{"formula": "transition state of the gas-phase ligand exchange RuCp2 + AlH3 → RuHCp + AlH2Cp", "case": "singlet path, step 1 of 2", "xc": "ωB97X-D3(BJ)", "r_Ru–C (bond cleaved in the reaction) [Å]": 2.16, "Ru-C Mayer bond order (bond broken by the reaction)": 1.65, "r_Al–H (bond cleaved in the reaction) [Å]": 1.61, "Al-H Mayer bond order (bond broken by the reaction)": 0.76, "Ru-H bond distance (bond that forms during the reaction) [Å]": 2.21, "Mayer bond index of the Ru-H bond that the reaction creates": 0.18}
{"formula": "a free-standing (0001) film of 3 cation layers cut from wurtzite (P63mc) AlN", "case": "bare, faces named by its polarization as cut", "xc": "r2SCAN+rVV10", "remark": "not checked against measurements; the film left that phase as it relaxed, and what it became depends on the search", "cation layer 1 effective coordination number (layers numbered from the +P face)": 3.4, "cation layer 2 effective coordination number (layers numbered from the +P face)": 3.4, "cation layer 3 effective coordination number (layers numbered from the +P face)": 3.4}
{"formula": "(001)-oriented SrRuO3/P4mm-BaTiO3/SrRuO3 heterostructure with SrO-terminated electrodes under short-circuit boundary conditions", "case": "17 cation planes thick, ending in TiO2, at -2.2% biaxial strain, cubic perovskite SrRuO3 strained to fit the film, abrupt single-domain model", "xc": "RPBE on r2SCAN+rVV10 geometries", "remark": "not checked against measurements; sensitive to spin; a band edge is near the Fermi level in r2SCAN+rVV10, so carriers may spill into the film", "electric field in the film perpendicular to the interfaces (positive in the polarisation direction) [MV/cm]": -3.5}
{"formula": "wurtzite AlN with Sr on 4.17% of the cation sites and Ti on 4.17% of the cation sites", "case": "stress-free, one quasi-random Al44Sr2Ti2N48 cell", "xc": "r2SCAN+rVV10", "mean Z*⊥(Al), perpendicular to c [e]": 2.57, "mean c-axis Born effective charge of Al [e]": 2.72, "mean Z*⊥(Sr), perpendicular to c [e]": 2.33, "mean c-axis Born effective charge of Sr [e]": 2.30, "mean Z*⊥(Ti), perpendicular to c [e]": 3.27, "mean c-axis Born effective charge of Ti [e]": 3.78}
{"formula": "vacancy-compensated Sc-doped Pca2₁ Hf0.5Zr0.5O2, Sc on 6.25% of cation sites and vacancies on 1.56% of O sites", "case": "stress-free, one quasi-random Hf15Zr15Sc2O63 cell", "xc": "r2SCAN+rVV10", "mean Born charge of scandium [e]": 3.92, "mean Born charge of hafnium [e]": 5.21, "mean Born charge of zirconium [e]": 5.30, "mean Born charge of oxygen [e]": -2.63}
{"formula": "diamond cubic Si", "sg": "#227", "case": "Ga_Si–V_Si, in the lowest form on its migration path", "xc": "DD-r2SCAN", "remark": "the same calculation in r2SCAN missed its lab check", "relaxation volume of the defect with charge -1, electron chemical potential at the VBM [Å3]": -7.6, "V_rel (q = -1, EF = CBM) [Å3]": -4.9}
{"formula": "clean Mo(110)", "case": "reaction MoO2Cl2 → MoOCl2* + O* at a full inhibitor layer of 1-hexyne (bound by BuCCH → C6H9* + ½ H2; 5.9 per nm²), less one molecule per cell,, 1.54 nm² cell, gas at 10 Pa", "xc": "transition-state theory on r2SCAN+rVV10", "remark": "not checked against measurements; from a constrained structure, not a true saddle; other bonds change too; the top may be a constrained point on the way into the layer; with estimated vibrations", "log10(r_net / s⁻¹) per site at 250 °C, competing reactions neglected": 1.5, "log10(r_net / s⁻¹) per site at 400 °C, competing reactions neglected": 1.1, "log10(r_net / s⁻¹) per site at 550 °C, competing reactions neglected": 0.9}
{"formula": "initially bare CoSi2(111), ending in a Si-Co-Si trilayer, after adsorbing 3.6 F per nm²", "case": "reaction F(g) → F(surface), 1.10 nm² cell", "xc": "RPBE//r2SCAN+rVV10", "remark": "not checked against measurements", "cumulative average reaction energy up to this coverage, starting from zero [eV]": -4.50}
{"formula": "the reaction CH3N(CH2)NH2* → CH3N(CH)NH2* + H* on Co(0001)", "xc": "r2SCAN+rVV10//rev-vdW-DF2", "remark": "not checked against measurements", "ΔE_rxn (species adsorbed separately) [eV]": -0.09}
{"formula": "gaseous Ge(CH2SiMe3)Cl3", "case": "name: trichloro(trimethylsilylmethyl)germane", "xc": "ωB97X-D3(BJ)", "E_ZPE [eV]": 3.923}
{"formula": "amorphous In-Zn mixed oxide with a molar In-to-Zn ratio of 1:5", "case": "Zn atom (bonded to 4 O; 3.50 Å from the defect) at an O vacancy (charge 0; the missing O was bonded to 4 Zn; nearest metals Zn at 1.7 Å, Zn at 1.9 Å, Zn at 2.1 Å, Zn at 2.8 Å and Zn at 2.9 Å)", "xc": "DFT-r2SCAN", "remark": "not checked against measurements; a learned potential made the glass; it may ionize in a larger cell; with the core hole its sign may differ", "initial-state contribution to the Zn 1s binding energy shift from the average over Zn atoms in the defect-free film [eV]": 0.01, "defect-induced initial-state shift in the Zn 1s binding energy of the same atom [eV]": 0.00}
{"formula": "LuZn3", "sg": "#62", "case": "r2SCAN structure, axes b < a < c", "xc": "r2SCAN+SOC", "G/A (ballistic) across (111) [×10¹⁵ S/m²]": 0.503}
{"formula": "GaN", "sg": "#186", "case": "wurtzite structure, under a constant hydrostatic pressure of 8 GPa, in tension along [0001], other stresses relaxed, stress and strain counted from the hydrostatic state", "xc": "DFT-r2SCAN", "tensile Cauchy stress σ at a strain of 15% [GPa]": 44.4, "tensile Cauchy stress σ at a strain of 15.8% [GPa]": 44.7, "tensile Cauchy stress σ at a strain of 17.5% [GPa]": 43.8, "tensile Cauchy stress σ at a strain of 20% [GPa]": 37.8}
{"formula": "the gas-phase reaction GaMe3(py) → GaMe3 + pyridine", "case": "py: pyridine", "xc": "a collision-limit estimate on r2SCAN-D4//PBE0-D3(BJ)", "remark": "not checked against measurements", "upper-bound log10 k(p→∞) at 200 °C, with k in s⁻¹": 9.4, "upper-bound log10 k(p→∞) at 300 °C, with k in s⁻¹": 10.9, "upper-bound log10 k(p→∞) at 400 °C, with k in s⁻¹": 11.9}
{"formula": "an adlayer of atomic Si on Ru(10-15)", "case": "1.35 nm² cell", "xc": "r2SCAN+rVV10//rev-vdW-DF2", "remark": "the surface itself rearranges; at best metastable in rev-vdW-DF2", "average formation energy per adsorbed species at 17.7 per square nanometre, relative to SiH4 and H2 in the gas phase [eV]": -1.04}
{"formula": "the gas-phase dissociation EtCOOH → CH2C(O)OH + CH3", "case": "parent molecule: propionic acid", "xc": "B2GP-PLYP-D3(BJ)//ωB97X-D3(BJ)", "remark": "not checked against measurements", "D_0 [eV]": 3.59}
{"formula": "amorphous 1:1:2 indium-gallium-zinc oxide", "case": "O atom (bonded to 2 In and 2 Zn; 3.62 Å from the defect) at an O vacancy holding two H (charge +2; as one H on metal and a hydroxyl; the missing O was bonded to 3 In and 1 Zn; nearest metals Zn at 1.9 Å, In at 2.0 Å, In at 2.3 Å, In at 2.9 Å and Zn at 3.7 Å)", "xc": "DFT-r2SCAN", "remark": "such values missed their lab check; a learned potential made the glass", "¹⁷O QCC (C_Q) [MHz]": 2.32, "quadrupole asymmetry parameter η": 0.41}
{"formula": "gaseous AsCl2(OH)", "xc": "PBE0-D3(BJ)", "central-atom-to-ligand As-Cl distance [Å]": 2.186, "central-atom-to-ligand As-O distance [Å]": 1.752, "intrinsic atomic orbital charge on the central As [e]": 1.00, "Bader charge of the central As atom [e]": 1.56}
{"formula": "aqueous reaction SiF3-NHSi(OH)3 + HF2⁻ (Si–N scission, SiN_x cluster model)", "case": "3 further explicit waters, etchant at 1 mol/L, associative path", "xc": "ωB97M-V/C-PCM//B3LYP-D4", "remark": "this method missed its lab check; ωB97M-V's Si-N barriers are far below those from measured etch rates", "maximum Gibbs energy rise from the reactants or any minimum to a later transition state at 25 °C [kJ/mol]": 29.7, "decadic logarithm of the Eyring–Polanyi rate per bond in s⁻¹ at 25 °C with etchant at 1 mol dm⁻³": 7.6}
{"formula": "gas-phase dissociative electron attachment e⁻ + SiH3(CH2Ph) → SiH3⁻ + CH2Ph", "xc": "B2GP-PLYP-D3(BJ)//ωB97X-D3(BJ)", "remark": "not checked against measurements; spin-contaminated", "thermochemical threshold at 0 K [eV]": 2.06}
{"formula": "transition state of the gas-phase protolysis Rh(acac)3 + CH3OH → Rh(CH3O)(acac)2 + Hacac", "case": "singlet path; Hacac: acetylacetone (enol), acac: acetylacetonate", "xc": "ωB97X-D3(BJ)", "imaginary frequency ν‡ (absolute value) [1/cm]": 700, "length of the extra oxygen-hydrogen bond connecting the two reaction partners [Å]": 1.29, "O-H MBO (additional reactant–reactant bond)": 0.42, "total Hirshfeld charge of the reactant 1 fragment [e]": 0.20}
{"formula": "NiSi2", "sg": "#225", "case": "V_NiV_Si", "xc": "RPBE", "remark": "not checked against measurements; which defect holds an off-stoichiometry is unsure", "association energy (2 × Si vacancy and Si on Ni's site, energy released on pairing) [eV]": 0.80}
{"formula": "CH2CHOH(a) → CH2COH(a) + H(a) on the Ni(111) facet", "xc": "RPBE//rev-vdW-DF2", "activation barrier relative to the adsorbed reactant [eV]": 0.60, "transition-state energy relative to the gas-phase reactant [eV]": 0.51}
{"formula": "amorphous InGaZnO4", "case": "O atom (bonded to 2 In and 2 Zn; 2.54 Å from the defect) at interstitial H (charge +1; as a hydroxyl; nearest metals Zn at 2.5 Å, Zn at 2.5 Å, In at 2.6 Å, Zn at 2.7 Å and Ga at 3.1 Å)", "xc": "HSE06 on r2SCAN geometries", "remark": "such values missed their lab check; a learned potential made the glass; includes a lasting rearrangement of the glass", "¹⁷O QCC (C_Q) [MHz]": 1.96}